r²SCAN run on (110) half-Heusler ScNiSb surface, t_film = 19.2 Å finished: electron affinity = 3.7 eV